First-principles data

formula; case; method; remark; infrared intensity (per cell, summed over both in-plane directions) [km/mol]
OH-terminated α-cristobalite SiO2(101) with 4.9 single Si-OH groups per nm²; "band of the symmetric O-C stretch of CH bonded to two O (mixed with the bend of CH bonded to two O; one mode per cell) at the reacting site after the step O-HfCl3* + HCOOH → O-HfCl2(O2CH)* + HCl (earlier: HfCl4 binds at O-H and loses Cl as HCl), A_cell = 1.6 nm²"; DFT-PBEsol; "not checked against measurements; another conformer than in r2SCAN+rVV10; the product may have lower forms; rough, from few k-points"; 95